{"formula": "reaction RuO(tmm)* → Ru(tmm)* + O* on Ru(0001)", "case": "tmm: trimethylenemethane", "xc": "rev-vdW-DF2", "remark": "the saddle has no imaginary mode on a rigid slab", "transition-state Ru–O bond length for the bond being broken [angstrom]": 2.68, "net charge on the adsorbate at the saddle point (Bader partitioning) [e]": -1.15, "ZPE correction to the forward barrier [eV]": 0.02}